{"formula": "AlSiTe3", "sg": "C2/m", "xc": "r²SCAN+rVV10", "distance from aluminum to the closest atom in its first coordination shell [Å]": 2.830, "largest Al–ligand distance in the first coordination shell [Å]": 2.843}
{"formula": "CHfN3Nb3", "sg": "Pm-3m", "xc": "r²SCAN-L", "mean density of states in a window of roughly ±0.2 eV centred on EF [states/eV per atom]": 0.492}
{"formula": "BrHIY", "sg": "P6_3mc", "case": "under uniaxial strain of +2% in the [0001] direction, other dimensions fixed", "xc": "HSE06+D3", "computed Eg^dir [eV]": 4.289, "elastic strain energy [meV per atom]": 0.342, "applied uniaxial stress (σ > 0 for tension) [GPa]": 0.290}
{"formula": "CaCdOS", "sg": "P6_3mc", "case": "cell parameters taken from CaCdOSe", "xc": "DFT-HSE06", "lowest optical phonon frequency at Γ (imaginary shown as negative) [1/cm]": 44.74}